Compound; System; Method; Remark; Effective dielectric constant along the c axis over a ±1 MV/cm field range; P_ind along c (E = 1 MV/cm) [μC/cm²]; Energy storage density at 1 MV/cm along c [J/cm³]
16-formula-unit rutile TiO2 cell containing 1 Mg in place of Ti and 1 more in interstitial positions; lowest-energy configuration found, relaxed at zero stress, space group Cm, ideal rutile axes a ≤ b, single domain, clamped, 0 K; DFT-PBEsol; "the same calculation in r2SCAN+rVV10 missed its lab check; the rutile cell can't hold a distortion that may lower it; undoped rutile TiO2 comes out much too soft"; 89.3; 7.82; 3.90